Computed values

Task: estimate the HSE result for the Se_{Si}-In_{Si} complex in diamond cubic Si (Fd3̄m, #227) (in its lowest form at each charge).
Answer: relaxation volume of the defect with charge 0 15.3 Å³, dE_f/dε for biaxial strain in the (001) plane, tension positive, q = 0 -117 meV/%, dE_f/dε for uniaxial stress ∥ [110] (ε > 0 in tension, q = 0, min. over orientations) -75 meV/% and dE_f/dε for uniaxial stress ∥ [110] (ε > 0 in tension, q = 0, max. over orientations) -35 meV/%

Task: estimate the HSE result for N on O's site next to Ta on Hf's site in HfZrO4 (Pc) (an ordered alloy, in its lowest form at each charge) (remark: not checked against measurements).
Answer: relaxation volume for q = -1, E_F at the VBM 1.0 Å³ and relaxation volume at charge -1, Fermi level at the bottom of the conduction band -0.7 Å³

Task: estimate the DD-r²SCAN result for the N_{O}-Hf_{Ge} complex in hexagonal GeO₂ (in its lowest form at each charge) (remark: the pair may not be bound; not checked against measurements).
Answer: relaxation volume for q = -1, E_F at the VBM 19.6 Å³, relaxation volume at charge -1, Fermi level at the bottom of the conduction band 12.0 Å³, gradient of formation energy against tensile biaxial strain, (001) plane, charge -1, p-type limit (E_F at VBM) -70 meV/%, strain derivative of the defect formation energy for uniaxial stress along [100] (tensile strain positive), charge state -1, E_F at the VBM, minimum over defect orientations -57 meV/% and upper limit over orientations of the formation energy vs. tensile strain slope, uniaxial stress along [100], charge -1, Fermi energy at the valence band edge 16 meV/%

Task: estimate the DD-r²SCAN result for the La_{Al}-Ga_{Al} complex in sapphire (Al₂O₃) (in its lowest form at each charge) (remark: not checked against measurements).
Answer: relaxation volume for q = -2, E_F at the VBM 31.8 Å³, relaxation volume at charge -2, Fermi level at the bottom of the conduction band 15.7 Å³, gradient of formation energy against tensile biaxial strain, (001) plane, charge -2, p-type limit (E_F at VBM) -1332 meV/%, strain derivative of the defect formation energy for uniaxial stress along [100] (tensile strain positive), charge state -2, E_F at the VBM, minimum over defect orientations -535 meV/% and upper limit over orientations of the formation energy vs. tensile strain slope, uniaxial stress along [100], charge -2, Fermi energy at the valence band edge -393 meV/%

Task: estimate the DD-r²SCAN result for the Si_{Al}-N_{O} complex in rhombohedral LaAlO₃ (in its lowest form at each charge) (remark: rough, as the host's stress is far from linear; not checked against measurements).
Answer: relaxation volume for q = +4, E_F at the VBM 14.8 Å³, relaxation volume at charge +4, Fermi level at the bottom of the conduction band 9.5 Å³, gradient of formation energy against tensile biaxial strain, (001) plane, charge +4, p-type limit (E_F at VBM) -288 meV/%, strain derivative of the defect formation energy for uniaxial stress along [100] (tensile strain positive), charge state +4, E_F at the VBM, minimum over defect orientations -184 meV/% and upper limit over orientations of the formation energy vs. tensile strain slope, uniaxial stress along [100], charge +4, Fermi energy at the valence band edge 21 meV/%

Q: What does HSE give for the Oᵢ-Sc_{Si} complex in 4H-SiC (in its lowest form at each charge) (remark: the spin is unsure; not checked against measurements)?
A: The relaxation volume for q = +1, E_F at the VBM is 17.7 Å³, the relaxation volume at charge +1, Fermi level at the bottom of the conduction band is 18.0 Å³, the gradient of formation energy against tensile biaxial strain, (001) plane, charge +1, p-type limit (E_F at VBM) is -689 meV/%, the strain derivative of the defect formation energy for uniaxial stress along [100] (tensile strain positive), charge state +1, E_F at the VBM, minimum over defect orientations is -322 meV/% and the upper limit over orientations of the formation energy vs. tensile strain slope, uniaxial stress along [100], charge +1, Fermi energy at the valence band edge is -177 meV/%.

Task: estimate the DD-r²SCAN result for the S_{O}-N_{O} complex in monoclinic HfO₂ (in its lowest form at each charge) (remark: not checked against measurements).
Answer: relaxation volume for q = -1, E_F at the VBM 6.3 Å³, relaxation volume at charge -1, Fermi level at the bottom of the conduction band 5.1 Å³, gradient of formation energy against tensile biaxial strain, (001) plane, charge -1, p-type limit (E_F at VBM) -342 meV/% and ∂E_form/∂ε for [100] uniaxial loading with free lateral relaxation, tensile strain positive, charge -1, Fermi energy at the VBM -71 meV/%

Task: estimate the r²SCAN result for Sn on Si's site next to interstitial O in alpha-quartz SiO2 (P3221) (in its lowest form at each charge) (remark: not checked against measurements).
Answer: relaxation volume of the defect with charge 0 26.2 Å³, dE_f/dε for biaxial strain in the (001) plane, tension positive, q = 0 -79 meV/%, dE_f/dε for uniaxial stress ∥ [100] (ε > 0 in tension, q = 0, min. over orientations) -51 meV/% and dE_f/dε for uniaxial stress ∥ [100] (ε > 0 in tension, q = 0, max. over orientations) -21 meV/%

Task: estimate the DD-r²SCAN result for Mg on Ga's site next to a vacancy of As in zinc-blende GaAs (F-43m) (in its lowest form at each charge).
Answer: relaxation volume for q = -1, E_F at the VBM -16.5 Å³, relaxation volume at charge -1, Fermi level at the bottom of the conduction band -34.7 Å³, min. slope of formation energy vs. (001) biaxial tensile strain across orientational variants of the defect, q = -1, E_F = VBM 56 meV/%, max. slope of formation energy vs. (001) biaxial tensile strain across orientational variants of the defect, q = -1, E_F = VBM 152 meV/%, strain derivative of the defect formation energy for uniaxial stress along [110] (tensile strain positive), charge state -1, E_F at the VBM, minimum over defect orientations -1 meV/% and upper limit over orientations of the formation energy vs. tensile strain slope, uniaxial stress along [110], charge -1, Fermi energy at the valence band edge 91 meV/%

Q: What does HSE give for Mn on Ga's site next to O on N's site in wurtzite GaN (P63mc) (in its lowest form at each charge) (remark: the pair may not be bound; not checked against measurements)?
A: The relaxation volume for q = +2, E_F at the VBM is 1.7 Å³, the relaxation volume at charge +2, Fermi level at the bottom of the conduction band is 13.9 Å³, the gradient of formation energy against tensile biaxial strain, (001) plane, charge +2, p-type limit (E_F at VBM) is -118 meV/%, the strain derivative of the defect formation energy for uniaxial stress along [100] (tensile strain positive), charge state +2, E_F at the VBM, minimum over defect orientations is -58 meV/% and the upper limit over orientations of the formation energy vs. tensile strain slope, uniaxial stress along [100], charge +2, Fermi energy at the valence band edge is -3 meV/%.

Q: What does r²SCAN give for Ca on Ga's site next to Zn on Ga's site in beta-Ga2O3 (C2/m) (in its lowest form at each charge) (remark: not checked against measurements)?
A: The relaxation volume for q = -1, E_F at the VBM is 15.3 Å³ and the relaxation volume at charge -1, Fermi level at the bottom of the conduction band is 8.0 Å³.

Task: estimate the DD-r²SCAN result for the Sc_{Al}-C_{N} complex in wurtzite AlN (in its lowest form at each charge) (remark: not checked against measurements).
Answer: relaxation volume of the defect with charge 0 10.2 Å³, dE_f/dε for biaxial strain in the (001) plane, tension positive, q = 0 -322 meV/% and formation energy change per unit tensile strain under [100] uniaxial stress, defect charge 0 -115 meV/%

Q: What does r²SCAN give for the La_{Zr}-Cl_{O} complex in monoclinic ZrO₂ (P2₁/c, #14) (in its lowest form at each charge) (remark: not checked against measurements)?
A: The relaxation volume of the defect with charge 0 is 14.4 Å³, the dE_f/dε for biaxial strain in the (001) plane, tension positive, q = 0 is -447 meV/% and the formation energy change per unit tensile strain under [100] uniaxial stress, defect charge 0 is -62 meV/%.

Task: estimate the HSE result for the V_{As}-Be_{Al} complex in zinc-blende AlAs (F4̄3m, #216) (in its lowest form at each charge) (remark: not checked against measurements).
Answer: relaxation volume of the defect with charge 0 -22.3 Å³, dE_f/dε for biaxial strain in the (001) plane, tension positive, q = 0 111 meV/%, dE_f/dε for uniaxial stress ∥ [110] (ε > 0 in tension, q = 0, min. over orientations) 20 meV/% and dE_f/dε for uniaxial stress ∥ [110] (ε > 0 in tension, q = 0, max. over orientations) 88 meV/%

Task: estimate the HSE result for the Y_{Hf}-P_{Si} complex in zircon-type HfSiO₄ (in its lowest form at each charge) (remark: not checked against measurements).
Answer: relaxation volume for q = +1, E_F at the VBM 8.0 Å³ and relaxation volume at charge +1, Fermi level at the bottom of the conduction band 11.9 Å³

Task: estimate the r²SCAN result for Oᵢ diffusion in Mo₂C (Pbcn, #60) (at the highest saddle for diffusion along [001], O next to 4 Mo and 2 C) (remark: rough, from a coarse k-mesh).
Answer: trace of the relaxation volume tensor 7.5 Å³

Task: estimate the r²SCAN result for Ru_{In} in cubic InP (F4̄3m, #216) (in its lowest form at each charge).
Answer: relaxation volume of the defect with charge 0 -17.1 Å³, lowest (most negative or least positive) strain derivative of the formation energy among defect orientations, (001) biaxial tension, q = 0 33 meV/%, maximum dE_f/dε over defect orientations for biaxial tensile strain in the (001) plane, charge state 0 82 meV/%, dE_f/dε for uniaxial stress ∥ [110] (ε > 0 in tension, q = 0, min. over orientations) -12 meV/% and dE_f/dε for uniaxial stress ∥ [110] (ε > 0 in tension, q = 0, max. over orientations) 45 meV/%